Task: estimate the DFT (PBEsol) result for solute Al at the Σ9 (111)/(1̄1̄5) asymmetric grain boundary ([11̄0] tilt axis) in fcc copper (one solute per 1.00 nm² of boundary area) (remark: the same calculation in r2SCAN missed its lab check).
Answer: min E_seg vs. substitutional solute in bulk Cu (E_seg < 0: segregation favored) -0.18 eV